DFT results

compound & system & theory & remark & result \\
\hline
Pca2₁ Hf0.5Zr0.5O2 with 12.5% Ce on the cation sites & uniform switching through the tetragonal structure, (001) film, ε_biax = 0%, one quasirandom Hf14Zr14Ce4O64 cell & PBEsol & the same calculation in r2SCAN+rVV10 missed its lab check; real films switch at far lower fields & homogeneous-switching coercive field from the path's steepest slope, forward 9.3 MV/cm; Ec (intrinsic, max. path slope, backward) 8.9 MV/cm \\
SiON wet-etch step in which H2PO4⁻ cleaves the Si-O bond of the model cluster Si(NH2)2(OH)-OSiH3 in water & plus 3 explicit H2O, etchant conc. 1 M, proceeding associatively & LC-ωPBE-D3(BJ)/SMD//B3LYP-D4 & this method missed its lab check & Gibbs free energy of the reactant complex relative to the separated reactants at 25 °C 7.2 kJ mol⁻¹; relative Gibbs energy of TS1 (Si-O bond forming and H transfer, 25 °C, separated reactants taken as zero) 31.6 kJ mol⁻¹; Gibbs free energy of the intermediate (adduct) relative to the separated reactants at 25 °C -30.3 kJ mol⁻¹; Gibbs free energy ΔG at 25 °C of the second transition state, in which the Si–O bond breaks and H is transferred, referenced to infinitely separated reactants 29.9 kJ mol⁻¹; relative free energy of the product complex (PC) at 25 °C, with the sum of the isolated reactants set to zero 10.1 kJ mol⁻¹ \\